monoclinic Cd2PbSeS2 (Cm, #8)
functional: MS1
mean atomic volume: 29.9 Å³/atom